First-principles data

| crystal | space group | case | method | result |
|---|---|---|---|---|
| CdZn4Te5 | Cm | (010)-oriented surface, 4.3 Å thick layer | r2SCAN | ionization potential 5.6 eV |
| CoAlSi | P21/m | Pd substituting for Co, 1 in 12 | PBEsol | substitution energy 0.5 eV |
| Ba3Ta2TiO9 | P-3m1 | N_O defect (next to 2 Ta), 1 out of 27 | HSE06 | DOS near E_F (about ±0.4 eV) 0.193 states/eV per atom |
| HfZrCTe | P-3m1 | Ta_Hf defect, 1 out of 8 | HSE06 | substitution energy 1.3 eV |